Simulation summary

When a (114)-oriented tetragonal CrB surface is calculated with DFT-r2SCAN, the surface energy is 3.05 J/m2.
When a (331)-oriented Ti3VIr2O surface [Fd-3m, No. 227] is calculated with DFT-r2SCAN, the surface energy is 2.55 J/m2.
We ran r2SCAN+rVV10 on a (001)-oriented Ca2ZnSb2 surface [I-42d, No. 122] (remark: may be polar) and found that its surface energy is 0.94 J/m2.
We ran DFT-r2SCAN on a (112)-oriented WGa3 surface [Immm, No. 71] and found that its surface energy is 0.51 J/m2.